Formula & Symmetry & Method & Remark & Hole conductivity effective mass (directional harmonic mean) [mₑ] \\
\hline
tetragonal RbH$_{8}$InN$_{4}$ & P4/n & DFT (PBEsol) & doubtful & 3.140 \\
MgSn5O6 & P4mm & r2SCAN meta-GGA & - & 1.214 \\
TiSiO4 & P4122 & DFT (PBE) & doubtful & 1.468 \\
orthorhombic LaTaO$_{4}$ & - & DFT (PBE) & doubtful & 2.829 \\